1. PtIr$_3$Cu$_6$ (space group #187), P = 2 GPa: DFT (PBEsol) dilatation ΔV/V -0.860 %
2. SnIn$_3$Cu$_2$ (space group #38), P = 1.5 GPa: r2SCAN meta-GGA dilatation ΔV/V -2.430 %
3. InLiPCl (space group #160), P = 4 GPa: PBE+D3(BJ) dilatation ΔV/V -13.50 %
4. Si$_2$CSn (space group #160), P = 8 GPa: rev-vdW-DF2 dilatation ΔV/V -9.217 %
5. Al$_2$B$_4$N$_5$As (space group #156), P = 6 GPa: PBE+D3(BJ) dilatation ΔV/V -9.448 %
6. InGa6As7 (space group R3m), at 6 GPa: DFT (PBEsol) dilatation ΔV/V -7.304 %
7. MnAuCs$_2$Cl$_6$ (space group #164), P = 4 GPa: DFT (PBE) dilatation ΔV/V -16.75 %
8. PbGe$_5$C$_2$ (space group #156), P = 1 GPa: rev-vdW-DF2 dilatation ΔV/V -1.377 %
9. Au2In (space group P63/mmc), at 15 GPa: r2SCAN meta-GGA dilatation ΔV/V -9.384 %
10. Cu$_4$Ni$_3$ (space group #139), P = 12 GPa: DFT (PBEsol) dilatation ΔV/V -5.351 %
11. GeSi2C2 (space group R3m), at 1.5 GPa: rev-vdW-DF2 dilatation ΔV/V -1.459 %
12. SnSi$_7$ (space group #146), P = 1.5 GPa: DFT (PBEsol) dilatation ΔV/V -1.787 %
13. SiC$_3$ (space group #25), P = 8 GPa: PBE+D3(BJ) dilatation ΔV/V -13.25 %
14. MnCdO$_2$ (space group #166), P = 15 GPa: DFT (PBE) dilatation ΔV/V -8.312 %
15. W$_2$Hf$_2$CaS$_6$ (space group #123), P = 10 GPa: DFT (PBEsol) dilatation ΔV/V -8.083 %
16. hexagonal InNi$_2$, P = 6 GPa: r2SCAN meta-GGA dilatation ΔV/V -3.478 %